Crystal	Symmetry	System	Theory	Remark	Substitution energy [eV]
cubic AuRhMg2	Fm-3m, no. 225	Cu_{Rh}, 1 of 8 replaced	WC	doubtful: it includes the strain energy of another functional's geometry	0.71
ε-FeSi	-	Na_{Fe}, 1 of 16 replaced	MACE-MPA-0 (machine-learned potential)	-	3.66
cubic Co7Ti4Ge6	Im-3m, no. 229	Al_{Co} (6-fold site), 1 of 14 replaced	SCAN+rVV10	doubtful: it includes the strain energy of another functional's geometry	2.87
Ba3V2O8	R-3m	Er substituting for V, 1 in 8	GGA-PBEsol	-	4.64
trigonal SnHf4Se8Te2	P3m1, no. 156	Sb_{Te} (site 1 of 2), 1 of 6 replaced	HSE06+D3(BJ)	-	1.62
trigonal Al3Cu2RhHf3	P31m, no. 157	Fe_{Rh}, 1 of 6 replaced	PET-OMat-S (machine-learned potential)	-	1.49
monoclinic VMg5O6	C2/m, no. 12	F_{O} (site 2 of 2), 1 of 18 replaced	r²SCAN	-	2.70
dolomite-type BaB2SnO6	-	Pb_{Sn}, 1 of 4 replaced	HSE06	doubtful: it includes the strain energy of another functional's geometry	2.96